Computed values

SrAu2Si2 (I4/mmm)
functional: HSE12s
density of states within about 0.2 eV of the Fermi energy: 0.262 states/eV per atom